First-principles data

Calculations on the gas-phase insertion SiH(N(CH3)2)3 + SiF2 → CH3N(CH3)Si(N(CH3)2)(SiHF2)N(CH3)CH3 with PBE0-D3(BJ)//ωB97X-D3(BJ) (remark: the same calculation in ωB97M-V missed its lab check on activation energies) yield an enthalpic barrier at 298 K from infinitely separated reactants along the singlet reaction path of 51.3 kJ mol⁻¹.

Calculations on the gas-phase ion-pair formation e⁻ + W(CO)4(thf) → W(CO)3(thf)⁻ + CO⁺ + e⁻ (thf: tetrahydrofuran) with r2SCAN-D4//ωB97X-D3(BJ) (remark: not checked against measurements) yield a thermochemical reaction threshold ΔE(0 K) of 14.94 eV.

With PBEsol, we obtain for the band of the Al-O stretch of OH bonded to Al (2 modes per cell) at the reacting site after the step O-H* + HfCl4 → O-HfCl3* + HCl on AlN(10$\bar{1}$0) with OH and H coadsorbed one per site on all first-layer Al and N atoms respectively (in-plane cell area of 0.9 nm²) (remark: not checked against measurements; the product may have lower forms) an I$_{IR}$ per cell (E ⊥ surface) of 13 km/mol.

Calculations on the $\mathrm{Cr_{Al}}$ defect in zinc-blende aluminum arsenide in #216 (1 × 10^20 defects per cm^3, each with charge -1 and 4 unpaired electrons, no phonon scattering by free carriers) with r2SCAN + T-matrix and Boltzmann transport (remark: this method missed its lab check on dopants that give free carriers; the defect's scattering is probably a little low; leaves out scattering by the defect's spin or reorientation) yield a κ$_{lat}$(200 K) of 28.6 W/(m·K), a κ$_{lat}$(400 K) of 19.2 W/(m·K) and a κ$_{lat}$(600 K) of 14.7 W/(m·K).

Calculations on one Ne atom in amorphous Sc2O3 (at one cell's bottleneck, in a ring of 4 Sc and 4 O atoms, centred 1.54 Å from the nearest atom of the undisturbed glass, closest contact Ne to Sc 2.23 Å) with r2SCAN+rVV10 (remark: not checked against measurements; a learned potential made the glass; bonds of the glass change) yield an E$_a$ for permeation (highest transition state on the easiest route through the glass vs. the free gas) of 2.42 eV, a diffusion barrier (highest point on the lowest-barrier path through the glass, relative to the lowest-energy site) of 2.08 eV and a zero-point energy correction to the permeation barrier of 0.04 eV.

With r²SCAN, we obtain for InAlP2 (P-4m2) with Cd on 12.5% of the Al sites (1.4×10²¹ cm⁻³) (ordered alloy, periodic array of neutral dopants, at the undoped r2SCAN lattice) (remark: not checked against measurements) a SOC correction to E$_V$ − E$_F$ in a rigid-band model of the pristine host at equal hole density of 0.026 eV.

Calculations on the $\mathrm{Co_{Hf}}$ defect in baddeleyite-type hafnium oxide (1 × 10^20 defects per cm^3, each with charge -2 and 3 unpaired electrons, no phonon scattering by free carriers) with r2SCAN + T-matrix and Boltzmann transport (remark: this method missed its lab check on dopants that give free carriers; the defect's scattering is probably a little low; leaves out scattering by the defect's spin or reorientation; the host's anharmonic force constants fit less well than usual) yield a mean phonon scattering rate at 1.5 THz due solely to defect-induced IFC changes of 5.5 ns⁻¹, a mean phonon scattering rate at 2 THz due solely to defect-induced IFC changes of 50 ns⁻¹, a mean phonon scattering rate at 3 THz due solely to defect-induced IFC changes of 83 ns⁻¹, a mean phonon scattering rate at 4 THz due solely to defect-induced IFC changes of 64 ns⁻¹, a mean phonon scattering rate at 6 THz due solely to defect-induced IFC changes of 79 ns⁻¹ and a mean phonon scattering rate at 8 THz due solely to defect-induced IFC changes of 80 ns⁻¹.

With r2SCAN with half a core hole, we obtain for an O atom (neighbours Ga at 1.82 Å (which has 4 O), Ga at 1.94 Å (5 O), In at 2.16 Å (6 O)) in a-In-Ga-O (cation ratio In:Ga = 2:1) (undefected host, quenched structure no. 5, broadening width 1 eV, energies corrected to reproduce the experimental peak in ZnO) (remark: not checked against measurements; a learned potential made the glass) an O K-edge XAS peak cross-section (1st of 3 peaks) of 0.97 Mb, a σ$_{abs}$ at O K-edge peak 2 of 3 of 1.10 Mb and an O K-edge absorption cross section at the 3rd of 3 peaks of 0.47 Mb.

With DD-PBE0 on HSE06 geometries, we obtain for the $\mathrm{As_{Ge}}$-$\mathrm{v_{Ge}}$ complex in rutile germanium dioxide (charge -2, spin 1/2, about C1 symmetry, nucleus: Ge with 6 O at 1.87 to 1.92 Å, 1.92 Å from the atom with the most spin) a ⁷³Ge quadrupolar coupling constant of 13.7 MHz and a net unpaired spin inside the atomic Voronoi polyhedron of -0.008 electrons.

With PBEsol, we obtain for mode I cleavage on (01$\bar{1}$2) in cobalt (Co) in #194 (cleaved between atomic layers spaced 0.97 Å apart) an unrelaxed E$_{sep}$ (opening δ = 0.15 Å) of 0.168 J m-2, an unrelaxed E$_{sep}$ (opening δ = 0.3 Å) of 0.570 J m-2, an unrelaxed E$_{sep}$ (opening δ = 0.45 Å) of 1.089 J m-2, an unrelaxed E$_{sep}$ (opening δ = 0.6 Å) of 1.652 J m-2, an unrelaxed E$_{sep}$ (opening δ = 0.8 Å) of 2.395 J m-2 and an unrelaxed E$_{sep}$ (opening δ = 1.05 Å) of 3.233 J m-2.

Calculations on vacancy-mediated migration of Fe in zirconium nitride (ZrN) in #225 (substituting for Zr, as a complex with a vacant Zr site) with r²SCAN (remark: not checked against measurements; activation energies built on it missed their lab check) yield an E$_m$ (3D) of 3.03 eV and a highest saddle-point energy for solute jumps, relative to the most stable solute–vacancy pair of 3.03 eV.

Calculations on an extra N atom in amorphous Ti35Si22N43 (mean over cells) with r²SCAN (remark: not checked against measurements; a most stable site has a host atom moved to another place, and a lower one may have been missed; exchange with the host's own atoms wasn't searched, and may be easier; a learned potential made the glass) yield a zero-point correction to the activation energy of diffusion of -0.04 eV.

Calculations on Al(OH)$_2$(H$_2$O)–AsH$_2$ + H$_3$O⁺(aq) (Al–As acid hydrolysis, AlAs cluster model) (extra explicit H2O: 3, etchant: 1 mol/L, reaction type: hydrolysis) with PBE0-D3(BJ)/SMD//B3LYP-D4 (remark: this method missed its lab check; includes the metal's uptake of water; the metal may hold too few waters) yield a Gibbs free energy of association of the separated reactants into the reactant complex at 25 °C of -21.2 kJ mol⁻¹, a transition-state Gibbs energy measured from the separated reactants, for breaking of the Al-As bond and transfer of H, 25 °C of 35.4 kJ mol⁻¹ and a Gibbs free energy of the product complex relative to the separated reactants at 25 °C of -67.2 kJ mol⁻¹.

Calculations on Ag on Bi's site in Aurivillius-phase SrBi2Ta2O9 in Cmc21 with r2SCAN with HSE06 band edges yield an E$_{ZPL}$ (electron capture, initial charge 0) of 2.03 eV, a relaxation energy for electron capture in charge state 0 of 1.13 eV, an average phonon energy for electron capture in charge state 0 of 59 meV, a lower-bound estimate of the Huang–Rhys parameter S for electron trapping in charge state 0 of 19.1, a classical barrier for nonradiative electron capture in the 0 charge state of 0.18 eV and a luminescence band width at 300 K for capture of an electron by the defect with charge 0 of 0.67 eV.

Calculations on W(CO)$_6$ adsorbed on the bare (111) facet of Pd (molecularly adsorbed at 0.95 per nm²) with r2SCAN+rVV10 (remark: at best metastable, as a reacted form is lower in r2SCAN+rVV10) yield a q$_{ads}$ (Bader, net) of -0.28 e and a ΔΦ of 0.13 eV.

With HSE06, we obtain for an O vacancy near the interface of nitrided SiO2 on 4H-SiC(11-20) (z = 3.4 Å into a-SiO$_2$ (z = 0 at interface 1), bonding neighbors: 2 Si) (remark: one site in one model; this method missed its lab check) an isotropic 29Si hyperfine splitting constant of the atom bearing the most spin density, in the +1 charge state of -374.8 MHz.

With DD-PBE0 on HSE06 geometries, we obtain for the $\mathrm{Cd_{Al}}$ defect in alpha-alumina (charge +1, spin 1, about C3 symmetry, nucleus: Al with 6 O at 1.84 to 2.01 Å, 2.01 Å from the atom with the most spin) a ²⁷Al quadrupolar coupling constant of 4.88 MHz and a net unpaired spin inside the atomic Voronoi polyhedron of -0.008 electrons.

Calculations on the reaction Ru(C6H6)(chd)* → Ru(C6H6)* + chd* on Ru(10-15) precovered with 11.8 H per nm² (1.69 nm² cell, chd: 1,3-cyclohexadiene) with optB88-vdW//rev-vdW-DF2 (remark: the same calculation in rev-vdW-DF2 missed its lab check on clean surfaces' barriers; DFT didn't follow the whole path) yield an apparent activation energy relative to the gas-phase reactant of -2.06 eV and a ΔE$_a$,app (covered − clean), with gas-phase reference states of 1.51 eV.

With harmonic transition-state theory on r2SCAN+rVV10//rev-vdW-DF2, we obtain for the reaction cyclo[CCH2CHCHCH]* → cyclo[CCHCHCHCH]* + H* on Hf/N-terminated HfN(100) (remark: the same calculation in rev-vdW-DF2 missed its lab check on barriers) a log10 of the forward rate constant in s⁻¹ at 200 °C of 5.5, a log10 of the forward rate constant in s⁻¹ at 300 °C of 6.9, a log10 of the forward rate constant in s⁻¹ at 400 °C of 7.9 and a log10 of the backward rate constant in site⁻¹ s⁻¹ at 300 °C and unit coverages of -4.4.

With scalar-relativistic Hartree-Fock, we obtain for the rhenium–iridium neutral-atom pair in isolation (lowest-lying state found, measured from the free-atom dissociation limit) (remark: not checked against measurements) an interaction potential at an internuclear distance of 1 Å of 296.7 eV.

Calculations on an N atom (in C8H24N4Ta; bonded to 2 C and Ta; N-C 1.45 to 1.46 Å, N-Ta 1.96 Å; one of 2 alike) of the adsorbed product of the step Ta(NMe2)5 → Ta(NMe2)4* + NMe2* on bare Ge(100), with buckled dimers (p(2×2)) (coverage 0.78 per nm²) with PBEsol ΔSCF on r2SCAN+rVV10 geometries (remark: not checked against measurements; the product may have lower forms) yield a core-level N 1s binding-energy shift relative to N bonded to 2 C and Ta in gaseous Ta(NMe2)5, a mean over 5 such atoms of 0.43 eV.

Calculations on vacancy-mediated migration of Be in purple plague (AuAl$_2$) in #225 (substituting for Al, as a complex with a vacant Al site) with r²SCAN yield a QTAIM charge of Be in the ground-state configuration of 1.49 e, a μ(Be) in the lowest-energy state of 0 μ_B, a defect relaxation volume in the ground state of -7.4 Å³, a minimum Be-Au distance in the ground state of 2.48 Å and a minimum Be-Al distance in the ground state of 2.84 Å.

Calculations on Cl bound to the Si vacancy in molybdenum disilicide (MoSi$_2$) in #139 (Cl coordination: 5 Mo + 9 Si) with PBEsol on rescaled r2SCAN geometries (remark: not checked against measurements) yield a binding energy of interstitial chlorine to the vacancy excluding ZPE (positive for attraction) of 6.79 eV and a trapping energy of interstitial chlorine at the vacancy (positive if trapping is favourable, including r2SCAN zero-point energy) of 6.82 eV.

With LAK on r2SCAN geometries, we obtain for an In atom (bonded to 6 O; 2.25 Å from the defect) at an O vacancy (charge +2; the missing O was bonded to 2 In, 1 Ga and 1 Zn; nearest metals In at 2.3 Å, In at 2.3 Å, Ga at 2.3 Å, Zn at 2.4 Å and Ga at 3.6 Å) in In-Ga-Zn oxide (amorphous, 3:2:1 metal atomic ratio) (remark: such values missed their lab check, which had only other elements; a learned potential made the glass; includes a lasting rearrangement of the glass) a ¹¹⁵In NQCC (C_Q) of 110 MHz.

Calculations on the reaction ScCl3* → ScCl2* + Cl* on Al/Sc-terminated Al3Sc(111) precovered with 3.4 CH3CH(CH2)CH3 per nm² (1.16 nm² cell) with r2SCAN+rVV10//rev-vdW-DF2 (remark: the same calculation in rev-vdW-DF2 missed its lab check on clean surfaces' barriers; the saddle has no imaginary mode on a rigid slab; the layer rearranges into a higher form than its reference, and a lower one may exist) yield an apparent activation energy relative to the gas-phase reactant of -0.92 eV and a ΔE$_a$,app (covered − clean), with gas-phase reference states of 1.46 eV.

Calculations on the $\mathrm{Al_{Ti}}$-$\mathrm{H_{i}}$ complex in rutile (titanium dioxide) (charge -1, spin 1/2, about C1 symmetry, nucleus: Ti with 6 O at 1.87 to 2.05 Å, 2.89 Å from the atom with the most spin) with r2SCAN on HSE06 geometries (remark: hardly checked against measurements for such a metal; much of the isotropic part may be the PAW potential's error; the orbital term is left out, and may be large; in a test radical the isotropic part was over 25% off the all-electron value) yield a ⁴⁷Ti Fermi contact term a$_{iso}$ of 0.72 MHz.

With r²SCAN, we obtain for a Zn atom (bonded to 4 O; 2.52 Å from the defect) at interstitial H (charge -1; as a hydroxyl; nearest metals Zn at 2.2 Å, Zn at 2.3 Å, Zn at 2.4 Å, Zn at 2.5 Å and Zn at 2.8 Å) in a-Ga-Zn-O (cation ratio Ga:Zn = 1:1) (remark: such values missed their lab check; a learned potential made the glass; metals trap two of the electrons; includes a lasting rearrangement of the glass; the sign means little, as η is near 1) a ⁶⁷Zn quadrupolar coupling constant C_Q of -13.9 MHz and an EFG asymmetry parameter η of 1.

With HSE06 on r2SCAN+rVV10 geometries, we obtain for zinc blende GaN with Sr on 12.5% of the cation sites and Sn on 12.5% of the cation sites (stress-free, one quasi-random Ga36Sr6Sn6N48 cell) (remark: not checked against measurements) an energy relative to the wurtzite-type (B4) structure of 23.6 meV per formula unit.

With r²SCAN, we obtain for Ru in place of Ti at the coincidence-lattice heterointerface of C54 TiSi$_2$(001) and body-centred cubic Ta(110) (one solute atom every 1.18 nm², tantalum strained 1.6% and 0.2% to fit a 6:15 ratio of surface cells at 10.7° rotation, in the setting with a shortest and c longest) (remark: this method missed its lab check; an idealized interface, with no sites tried inside the Ta; the conductor would break within itself first) a Rice-Wang change in work of separation per solute atom, solute on the Ta fracture surface (negative if embrittling) of 1.61 eV and an areal change in interface separation energy caused by the solute, solute left on the Ta surface of 0.22 J m-2.

Calculations on an O atom (bonded to 2 In and 2 Zn at 2.12 to 2.14 Å) in amorphous In-Ga-Zn oxide (In:Ga:Zn = 3:1:1) (defect-free, quenched sample 8) with HSE06 on r2SCAN geometries (remark: such values missed their lab check; a learned potential made the glass) yield a ¹⁷O quadrupolar coupling constant C_Q of 2.71 MHz.

Calculations on a shorted capacitor of wurtzite AlN (0001) between W(110) electrodes (8 cation planes thick, bcc W strained to fit the film, abrupt single-domain model, polarized from bottom to top, with one N vacancy in the layer of cation plane 2 from the bottom, one per 42 Å², neutral cell, planes counted from the interface that the polarization points away from) with r2SCAN+rVV10 (remark: not checked against measurements) yield an average cation charge from Bader analysis in cation layer 1 of 2.37 e, an average cation charge from Bader analysis in cation layer 2 of 2.08 e, an average cation charge from Bader analysis in cation layer 3 of 2.39 e, an average cation charge from Bader analysis in cation layer 4 of 2.40 e, an average cation charge from Bader analysis in cation layer 5 of 2.39 e and an average cation charge from Bader analysis in cation layer 6 of 2.40 e.

Calculations on an O atom (bonded to 1 In, 1 Ga and 1 Zn; 3.23 Å from the defect) at interstitial H (charge +1; as a hydroxyl; nearest metals Ga at 2.5 Å, In at 2.6 Å, In at 2.6 Å, In at 2.9 Å and In at 3.1 Å) in In-Ga-Zn oxide (amorphous, 5:1:3 metal atomic ratio) with LAK on r2SCAN geometries (remark: such values missed their lab check; a learned potential made the glass) yield a ¹⁷O quadrupolar coupling constant C_Q of 4.72 MHz.